DFT results

baddeleyite-type HfO2, interstitial Ag atom, net spin 0 μB at charge +1 and 1 μB at charge 0 by HISS (remark: one charge is never the lowest (negative U); such values missed their lab check) → structural relaxation energy of the q = +1 state from the atomic positions of the q = 0 state 1.17 eV, Huang–Rhys factor for lattice relaxation after the charge-state change 0 → +1, evaluated in charge state +1 31, effective vibrational energy ħΩ of the charge +1 state along the +1/0 configuration coordinate 32 meV, effective vibrational energy ħΩ of the charge 0 state along the +1/0 configuration coordinate 30 meV